RPBE//rev-vdW-DF2 gives CH3 adsorbed on Al/Rh-terminated RhAl(110) precovered with 5.9 P per nm² (1.01 nm² cell) (remark: the same calculation in rev-vdW-DF2 missed its lab check on clean surfaces) an adsorption energy (negative if bound) of -2.17 eV and a change in adsorption energy from the clean surface (positive if weaker) of -0.81 eV.